First-principles data

With PBEsol + Kubo-Greenwood, we obtain for antisite disorder in Zr4Al3 (space group P6/mmm) (long-range order parameter 0.01, where 1 is ordered and 0 random, atoms at rest, averaged over directions) (remark: not checked against measurements; the lattice partly rebuilt itself on relaxing; a cell changed shape, which a film might not allow) a ρ0 of 171 μΩ·cm.
With r²SCAN + Kubo-Greenwood on PBEsol geometries, we obtain for anti-site disordering in tetragonal zirconium silicide (Zr₂Si) (space group I4/mcm) (chemical long-range order 0.74 on a scale from 0 for random to 1 for ordered, stationary atoms, mean over directions) (remark: not checked against measurements) a ρ0 of 188 μΩ·cm.
With r²SCAN + Kubo-Greenwood on PBEsol geometries, we obtain for a random distribution of Zr on the Al sublattice of tetragonal CuAl₂ intermetallic (space group I4/mcm) (11.9 defects per 100 lattice sites, i.e. 18% of the Al sublattice, static lattice, directionally averaged) (remark: many defects may have changed form on relaxing) a ρ0 of 116 μΩ·cm and a residual resistivity per unit defect concentration of 9.7 μΩ cm per % of sites.
Calculations on anti-site disordering in orthorhombic Al₂Ti intermetallic (space group Cmmm) (order parameter η = -0.01 (η = 1 ordered, η = 0 random), parallel initial spins, ions fixed, isotropic average, Mott two-current model (channel conductivities added)) with LDA + Kubo-Greenwood on PBEsol geometries (remark: not checked against measurements; spin mixing could raise it; relaxed without spin) yield a ρ0 of 145 μΩ·cm.
With LDA + Kubo-Greenwood on PBEsol geometries, we obtain for randomly placed Ta atoms on Ti sites in TiN (space group Fm-3m) (2.9 per 100 lattice sites, or 6% of the Ti sites, atoms at rest, averaged over directions) (remark: the extrapolation to zero broadening is over 20% unsure; spin-orbit coupling, which is left out, could raise it) a ρ0 of 1.4 μΩ·cm and a residual resistivity per unit defect concentration of 0.49 μΩ cm per % of sites.
With r²SCAN + Kubo-Greenwood on PBEsol geometries, we obtain for a random distribution of Mg on the Ru sublattice of cubic RuAl intermetallic (space group Pm3̄m) (11.8 defects per 100 lattice sites, i.e. 24% of the Ru sublattice, static lattice, directionally averaged) a ρ0 of 117 μΩ·cm and a residual resistivity per unit defect concentration of 9.9 μΩ cm per % of sites.
With r²SCAN + Kubo-Greenwood on PBEsol geometries, we obtain for amorphous Rh35Ti65 (melt-quenched, atoms at rest) (remark: this method missed its lab check on glasses; a learned potential made the glass) a zero-temperature resistivity of 165 μΩ·cm.
With PBEsol + Kubo-Greenwood, we obtain for vacancies created by randomly removing Si atoms in hexagonal vanadium silicide (VSi₂) (space group P6₂22) (12.2 per 100 lattice sites, i.e. 18% of the Si sublattice, ferromagnetic initialization, static lattice, directionally averaged, two-current model) (remark: spin mixing could raise it; the host has few or slow carriers, so it may be off severalfold; the lattice partly rebuilt itself on relaxing; a cell changed shape, which a film might not allow) a ρ0 of 205 μΩ·cm and a residual resistivity per unit defect concentration of 17 μΩ cm per % of sites.
Calculations on a random distribution of Nb on the Cu sublattice of cubic Cu (space group Fm3̄m) (defect-to-lattice-site ratio 5.8:100, frozen ions, orientationally averaged) with r²SCAN + Kubo-Greenwood on PBEsol geometries yield a ρ0 of 89.1 μΩ·cm and a residual resistivity per unit defect concentration of 15 μΩ cm per % of sites.
Calculations on a random distribution of Ti on the Ni sublattice of orthorhombic nickel silicide (NiSi) (space group Pnma) (3.1 defects per 100 lattice sites, i.e. 6% of the Ni sublattice, static lattice, directionally averaged) with PBEsol + Kubo-Greenwood yield a ρ0 of 110 μΩ·cm and a residual resistivity per unit defect concentration of 35 μΩ cm per % of sites.
With LDA + Kubo-Greenwood on PBEsol geometries, we obtain for a random distribution of Mo on the Si sublattice of tetragonal molybdenum silicide (MoSi₂) (space group I4/mmm) (3.2 per 100 lattice sites, i.e. 5% of the Si sublattice, ferromagnetic initialization, static lattice, directionally averaged, two-current model) (remark: spin mixing could raise it; the true value may be far higher, owing to localization; the host has few or slow carriers, so it may be off severalfold; relaxed without spin) a ρ0 of 379 μΩ·cm and a residual resistivity per unit defect concentration of 120 μΩ cm per % of sites.
With LDA + Kubo-Greenwood on PBEsol geometries, we obtain for a random distribution of Ta on the W sublattice of hexagonal tungsten carbide (WC) (space group P6̄m2) (2.9 defects per 100 lattice sites, i.e. 6% of the W sublattice, static lattice, directionally averaged) (remark: the extrapolation to zero broadening is over 20% unsure) a ρ0 of 8.2 μΩ·cm and a residual resistivity per unit defect concentration of 2.8 μΩ cm per % of sites.
Calculations on a random distribution of Zn on the Rh sublattice of cubic Rh (space group Fm3̄m) (defect-to-lattice-site ratio 5.8:100, frozen ions, orientationally averaged) with PBEsol + Kubo-Greenwood yield a ρ0 of 18.5 μΩ·cm and a residual resistivity per unit defect concentration of 3.2 μΩ cm per % of sites.
Calculations on a random distribution of Os on the Si sublattice of cubic osmium silicide (OsSi) (space group Pm3̄m) (6.1 per 100 lattice sites, i.e. 12% of the Si sublattice, ferromagnetic initialization, static lattice, directionally averaged, two-current model) with r²SCAN + Kubo-Greenwood on PBEsol geometries (remark: spin mixing could raise it; spin-orbit coupling, which is left out, would probably raise it; this functional tends to overestimate metals' moments; relaxed without spin) yield a ρ0 of 168 μΩ·cm and a residual resistivity per unit defect concentration of 27 μΩ cm per % of sites.
Calculations on a random distribution of Sb on the Al sublattice of cubic Al₃Sc intermetallic (space group Pm3̄m) (12.0 defects per 100 lattice sites, i.e. 16% of the Al sublattice, static lattice, directionally averaged) with r²SCAN + Kubo-Greenwood on PBEsol geometries yield a ρ0 of 38.4 μΩ·cm and a residual resistivity per unit defect concentration of 3.2 μΩ cm per % of sites.
Calculations on randomly placed Ti atoms on Si sites in TiSi (space group Pnma) (6.2 per 100 lattice sites, or 12% of the Si sites, begun with parallel moments, atoms at rest, averaged over directions, two spin channels in parallel) with LDA + Kubo-Greenwood on PBEsol geometries (remark: spin mixing could raise it; may be somewhat high, as the method gives the perfect crystal a resistivity too; the host has few or slow carriers, so it may be off severalfold; relaxed without spin) yield a ρ0 of 169 μΩ·cm and a residual resistivity per unit defect concentration of 27 μΩ cm per % of sites.
With PBEsol + Kubo-Greenwood, we obtain for a random distribution of S on the Si sublattice of cubic cobalt silicide (CoSi₂) (space group Fm3̄m) (2.9 defects per 100 lattice sites, i.e. 4% of the Si sublattice, static lattice, directionally averaged) (remark: the extrapolation to zero broadening is over 20% unsure) a ρ0 of 11.2 μΩ·cm and a residual resistivity per unit defect concentration of 3.9 μΩ cm per % of sites.
With LDA + Kubo-Greenwood on PBEsol geometries, we obtain for a random distribution of In on the Ru sublattice of hexagonal Ru (space group P6₃/mmc) (defect-to-lattice-site ratio 12.0:100, frozen ions, orientationally averaged) a ρ0 of 77.3 μΩ·cm and a residual resistivity per unit defect concentration of 6.5 μΩ cm per % of sites.
Calculations on a random distribution of Cu on the Al sublattice of trigonal Cu₂Al₃ intermetallic (space group P3̄m1) (6.0 defects per 100 lattice sites, i.e. 10% of the Al sublattice, static lattice, directionally averaged) with PBEsol + Kubo-Greenwood yield a ρ0 of 12.5 μΩ·cm and a residual resistivity per unit defect concentration of 2.1 μΩ cm per % of sites.
With r²SCAN + Kubo-Greenwood on PBEsol geometries, we obtain for randomly placed Cu atoms on Al sites in Al (space group Fm-3m) (5.8 per 100 lattice sites, atoms at rest, averaged over directions) a ρ0 of 3.6 μΩ·cm and a residual resistivity per unit defect concentration of 0.62 μΩ cm per % of sites.
Calculations on randomly placed In atoms on Mo sites in Mo (space group Im-3m) (3.0 per 100 lattice sites, atoms at rest, averaged over directions) with LDA + Kubo-Greenwood on PBEsol geometries yield a ρ0 of 21.0 μΩ·cm and a residual resistivity per unit defect concentration of 7.0 μΩ cm per % of sites.
With LDA + Kubo-Greenwood on PBEsol geometries, we obtain for Ni₃Al in amorphous form (liquid-quenched, aligned initial moments, atoms fixed, σ = σ↑ + σ↓) (remark: the same calculation in PBEsol missed its lab check on glasses; spin mixing could raise it; a learned potential made the glass) a zero-temperature resistivity of 79.5 μΩ·cm.
Calculations on a random distribution of S on the Al sublattice of cubic NiAl intermetallic (space group Pm3̄m) (6.1 defects per 100 lattice sites, i.e. 12% of the Al sublattice, static lattice, directionally averaged) with PBEsol + Kubo-Greenwood (remark: many defects may have changed form on relaxing; not fully relaxed) yield a ρ0 of 53.7 μΩ·cm and a residual resistivity per unit defect concentration of 8.8 μΩ cm per % of sites.
With LDA + Kubo-Greenwood on PBEsol geometries, we obtain for Ru₃₆Al₅₄C₁₀ in amorphous form (melt-quenched, frozen ions) (remark: the same calculation in r2SCAN missed its lab check on glasses; the true value may be far higher, owing to localization; some light atoms bonded to each other; not fully relaxed; a learned potential made the glass) a zero-temperature resistivity of 373 μΩ·cm.